Simulation summary

With HSE06 hybrid DFT, we obtain for lithium copper silicide (LiCu2Si) [Fm-3m] (relaxed using the r2SCAN functional) a Sharvin conductance per unit area through the (001) plane of 0.816 ×10¹⁵ S/m², a Sharvin conductance per unit area through the (110) plane of 0.814 ×10¹⁵ S/m² and a Sharvin conductance per unit area through the (111) plane of 0.840 ×10¹⁵ S/m².
With r²SCAN ΔSCF on r²SCAN+rVV10 geometries, we obtain for a C atom (bonded to 3 H and N; one of 6 alike) of intact adsorbed Ga(NMe2)3 on (101) face of alpha-cristobalite SiO2 carrying 4.9 hydroxyls per square nanometre as single silanols (0.61 nm⁻² coverage) (remark: its lab check passed, but had no case like this; at best metastable, as a reacted form is lower) an E_B(C 1s) (adsorbate-free surface E_vac = 0, calibrated to one experimental line) of 291.25 eV.
With rev-vdW-DF2, we obtain for SiF overlayer on Pt(111) (lateral cell area: 1.29 nm²) (remark: the surface itself rearranges; may be far too high, as forms that rebuild the surface were set aside) a work function at a coverage of 7.8 per nm² of 6.28 eV and an average Bader charge per adsorbate at a coverage of 7.8 nm⁻² of 1.27 e.
With HSE06 on r²SCAN geometries, we obtain for an O vacancy (charge +1; the missing O was bonded to 2 In and 1 Ga; nearest metals Ga at 1.7 Å, In at 1.9 Å, In at 2.7 Å, Ga at 3.1 Å and Ga at 3.3 Å) in amorphous In-Ga oxide (In:Ga = 1:1) (remark: not checked against measurements; a learned potential made the glass; this form is never the stable one in HSE06) an overall ESR hyperfine broadening from In, Ga and H nuclei (standard deviation σ) of 179.4 mT, an rms EPR linewidth ΔB_rms (whole pattern, In, Ga and H hyperfine structure, top-contributing nucleus left out) of 48.0 mT and a spin-density participation ratio normalised to a cell of about 180 atoms of 0.039.
With HSE06 on r²SCAN geometries, we obtain for an O atom (neighbours In at 2.05 Å (which has 5 O), In at 2.09 Å (5 O), In at 2.17 Å (5 O); 2.78 Å from the defect) at an O vacancy (charge +2; the missing O was bonded to 4 In; nearest metals In at 2.1 Å, In at 2.2 Å, In at 2.9 Å, In at 3.0 Å and In at 3.9 Å) in amorphous In2O3 (remark: such values missed their lab check; a learned potential made the glass) a C_Q(¹⁷O) of 3.66 MHz and an EFG tensor asymmetry of 0.11.
Calculations on surface-bound TiCl2 on aluminum-terminated Al3Ti(110) with optB88-vdW//rev-vdW-DF2 (remark: the same calculation in rev-vdW-DF2 missed its lab check) yield an energy of formation from Ti(s), HCl(g) and H2(g) of -3.75 eV.
With LAK on r²SCAN geometries, we obtain for a Zn atom (bonded to 4 O; 2.55 Å from the defect) at an O vacancy holding two H (charge 0; as two H on metals; the missing O was bonded to 3 In and 1 Zn; nearest metals Zn at 2.1 Å, In at 2.2 Å, In at 2.3 Å, In at 2.5 Å and Zn at 3.1 Å) in amorphous In-Ga-Zn oxide (In:Ga:Zn = 4:2:3) (remark: such values missed their lab check; a learned potential made the glass) a ⁶⁷Zn quadrupole coupling C_Q (eQV_zz/h) of 13.8 MHz.
With r²SCAN+rVV10, we obtain for polar orthorhombic (Pca21) Hf0.5Zr0.5O2 ((001) film at -1% biaxial strain, one quasi-random Hf16Zr16O64 cell) a mean q_B(Hf) of 2.73 e, a mean q_B(Zr) of 2.69 e and a mean q_B(O) of -1.35 e.
Calculations on an In atom (bonded to 6 O; 3.94 Å from the defect) at an O vacancy (charge 0; the missing O was bonded to 3 In and 1 Zn; nearest metals In at 1.7 Å, Zn at 1.7 Å, In at 2.3 Å, In at 2.6 Å and Ga at 3.6 Å) in amorphous InGaZnO4 with LAK on r²SCAN geometries (remark: such values missed their lab check, which had only other elements; a learned potential made the glass; the sign means little, as η is near 1) yield a ¹¹⁵In NQCC (C_Q) of 312 MHz.
With r²SCAN+rVV10, we obtain for perovskite-type BaTiO3 in which hafnium replaces 7 of the titanium atoms in 8 formula units (one quasi-random cell, stress-free, space group Pm-3m) (remark: not checked against measurements) a calculated E_gap of 3.28 eV.
Calculations on the gas-phase dissociative ionization e⁻ + AlMe2(OH) → AlMe2⁺ + OH + 2 e⁻ with r²SCAN-D4//ωB97X-D3(BJ) (remark: not checked against measurements) yield a thermochemical onset at 0 K of 11.68 eV.
Calculations on the point defect W_Zr in zirconium disilicide [Cmcm] with r2SCAN meta-GGA yield a relaxation volume in a 216-site supercell of -9.0 Å^3, a nearest defect atom–Si distance of 2.67 Å, an off-centre displacement of the W defect atom from its site of 0.15 Å and a Bader charge on the W point-defect atom of 0.39 e.